otherwise hydrogen-terminated diamond(111), reaction NH3(g) → NH2* + H* (dissociative adsorption) at two neighbouring top atoms (bare C and bare C), 0.88 nm² slab cell
functional: r2SCAN+rVV10
remark: a structure isn't fully relaxed; its electronic state is in doubt
zero-point energy correction to the transition-state energy relative to the separated reactants: -0.10 eV
ΔE_ZPE of adsorption, prior to reaction: 0.04 eV
ZPE correction to the reaction energy, separated reactants → product: 0.21 eV

amorphous HfSiO4, reaction Si-O + H2S → Si-SH + H-O of one molecule with one Si-O bond, at one 1.66 Å bond picked as typical, with the attacked Si bonded to 4 O, and the leaving O to 1 Si and 2 Hf at angles of 100° and 101° to the bond
functional: r2SCAN+rVV10
remark: a learned potential made the glass; leaves out any barrier to the bond's final parting; a higher saddle may lie on the way
transition-state ΔZPE with respect to the free molecule and the bare glass: 0.03 eV

SiO₂(101) surface (α-cristobalite) bearing 4.9 OH/nm² as single silanols, reaction O-Co(C5H5)* + N2H4 → O-Co(NHNH2)* + CpH (co-reactant's ligand exchange; following O-H* + CoCp2 → O-Co(C5H5)* + CpH; the grafted Co is bonded to one O and one OH of the surface), 1.63 nm² slab cell
functional: r2SCAN+rVV10
remark: its electronic state is in doubt; the reference surface isn't in its lowest form
zero-point energy correction to the transition-state energy relative to the separated reactants: -0.03 eV
ΔE_ZPE of adsorption, prior to reaction: 0.14 eV

Si₂N₂O (amorphous), reaction Si-N + H2S → Si-SH + H-N of one molecule with one Si-N bond, d(Si–N) = 1.87 Å, bond selected for a low-lying TS and product, attacked Si bonded to 1 O + 3 N, leaving N 3-fold coordinated by Si, angles 89°, 153° to the bond
functional: r2SCAN+rVV10
remark: a learned potential made the glass; a higher saddle may lie on the way
transition-state ΔZPE with respect to the free molecule and the bare glass: 0.05 eV